First-principles data

With r2SCAN, we obtain for a Ba2InO3Cl(1 0 0) slab (space group No. 129) (8.4 Å film) an E_vac − E_CBM of 2.86 eV.

Calculations on an AgZnGaTe3(0 1 0) slab (space group No. 8) (4.3 Å film) with r2SCAN yield an E_vac − E_CBM of 3.30 eV.

With r2SCAN, we obtain for a ZnTe(11-20) slab (space group No. 181) (7.1 Å film) an E_vac − E_CBM of 4.05 eV. Experimentally, ZnTe (zincblende, F-43m) has an electron affinity of 3.53 eV.

With PBEsol, we obtain for the (11-20) surface of Ga5NP3As (space group R3m) (5.6 Å film) an E_vac − E_CBM of 4.83 eV.

Calculations on a CaAg2SnS4(1 0 0) slab (space group No. 121) (12.2 Å film) with HSE06 yield an E_vac − E_CBM of 3.96 eV.

Calculations on a BaMg2As2(1 0 0) slab (space group No. 139) (4.3 Å film) with PBEsol yield an E_vac − E_CBM of 2.57 eV.

Calculations on an ordered GaP0.2Sb0.8(1 0 0) slab (space group No. 44) (6.3 Å film) with HSE06 yield an E_vac − E_CBM of 4.49 eV.

Calculations on an ordered RbCl0.8I0.2(1 0 0) slab (space group No. 12) (13.6 Å film) with HSE06 yield an E_vac − E_CBM of 0.94 eV.

Calculations on a RbMgCrF6(11-20) slab (space group No. 149) (7.8 Å film) with PBEsol yield an E_vac − E_CBM of 4.59 eV.

With LDA, we obtain for the (010) surface of La4CoCl5 (space group C2/m) (8.7 Å film) an E_vac − E_CBM of 2.47 eV.

With r2SCAN, we obtain for an ordered Hf0.5Zr0.5O2(1 1 0) slab (space group No. 141) (5.3 Å film) an E_vac − E_CBM of 1.78 eV.

With WC, we obtain for a LiMnF4(1 1 0) slab (space group No. 14) (8.5 Å film) an E_vac − E_CBM of 5.15 eV.

With TASK, we obtain for a SrSeO4(1 0 0) slab (space group No. 63) (11.2 Å film) an E_vac − E_CBM of 1.83 eV.

Calculations on the (010) surface of CdZn2Te3 (space group Imm2) (19.7 Å film) with HISS yield an E_vac − E_CBM of 3.52 eV.

Calculations on a Mg2RuH6(1 1 1) slab (space group No. 225) (3.8 Å film) with HSE06 yield an E_vac − E_CBM of 1.34 eV.

With PBEsol, we obtain for a two-dimensional (2D) nanosheet of MoSeTe (space group No. 58) (3 layers) an E_vac − E_CBM of 4.00 eV.

Calculations on the (100) surface of MgZnS2 (space group Pnma) (9.4 Å film) with HSE06 yield an E_vac − E_CBM of 2.98 eV.

Calculations on a RuTlF6(11-20) slab (space group No. 166) (15.5 Å film) with PBEsol yield an E_vac − E_CBM of 6.91 eV.

With MGGAC, we obtain for a film with its surfaces parallel to the (10-10) planes of Rb2NaRhBr6 (about 13 Å thick (on the ordered crystal's own axes)) an E_vac − E_CBM of 3.51 eV.

Calculations on a BaCa2Br6(11-20) slab (space group No. 162) (11.0 Å film) with HSE06 yield an E_vac − E_CBM of 2.29 eV.

Calculations on a two-dimensional (2D) nanosheet of LaPtI with r2SCAN yield an E_vac − E_CBM of 3.94 eV.

Calculations on a KNaGe2As2(11-20) slab (space group No. 156) (7.6 Å film) with r2SCAN yield an E_vac − E_CBM of 2.63 eV.

With HSE06, we obtain for an AgAlSe2(1 0 1) slab (space group No. 84) (12.9 Å film) an E_vac − E_CBM of 3.07 eV.

With r2SCAN, we obtain for a GdVO3(1 0 0) slab (space group No. 62) (8.4 Å film) (remark: not the ground state) an E_vac − E_CBM of 3.13 eV.

Calculations on the (010) surface of AgCdInS3 (space group Cm) (6.1 Å film) with HSE06 yield an E_vac − E_CBM of 4.03 eV.

Calculations on a neutral vacancy on the tellurium sublattice (6-fold site) in a sheet of Te2Se (48-atom cell) with r2SCAN (remark: doubtful) yield an E_vac − E_CBM of 4.84 eV.

Calculations on a Ba2CaSeO6(1 1 0) slab (space group No. 225) (5.8 Å film) with r2SCAN yield an E_vac − E_CBM of 2.65 eV.

Calculations on the (010) surface of In2AlAs3 (space group Imm2) (18.9 Å film) with LAK yield an E_vac − E_CBM of 3.81 eV.

With LDA, we obtain for a Cd3ZnS3Te(0 1 0) slab (space group No. 8) (6.2 Å film) an E_vac − E_CBM of 4.03 eV.

Calculations on a Mg2Zn3S3Te2(11-20) slab (space group No. 160) (6.1 Å film) with HSEsol yield an E_vac − E_CBM of 3.09 eV.

With HSE06, we obtain for an α-OsP4(0 1 0) slab (9.3 Å film) an E_vac − E_CBM of 4.89 eV.

Calculations on an ordered Mg0.2Zn0.8Se(1 0 0) slab (space group No. 82) (18.0 Å film) with r2SCAN yield an E_vac − E_CBM of 4.40 eV.